Simulation summary

## BaH2Ni3V2O10 [R-3m], Fe atom occupying a Ni lattice site, 1 in 6
PBEsol results
remark: not the ground state
net spin moment of the cell: 14 μB
largest spin moment on one atom: 3.554 μB

## vacancy-ordered double perovskite Cs2TeBr6 [Fm-3m], neutral Cs monovacancy, 36-atom cell
r2SCAN results
net spin moment of the cell: 1 μB

## Fe5Co [P-3m1], Zn atom occupying a Co lattice site, 12.5% Zn
r2SCAN results
density of states within about 0.4 eV of the Fermi level: 0.994 states/eV per atom
spin polarisation near the Fermi level: -73.37 %
net spin moment of the cell: 123.8 μB
largest spin moment on one atom: 2.892 μB

## Hf2NbAg [P4/mmm], (110) surface, 7.1 Å film
r2SCAN+D3(BJ)+SOC results
remark: doubtful
density of states within about 0.2 eV of the Fermi level: 1.294 states/eV per atom